Calculated properties

Formula	Symmetry	Case	Theory	Outer atoms move out from slab middle (B) [Å]
orthorhombic ReTm2B6(041)	No. 55	terminated by B over 2 B	r²SCAN	-0.32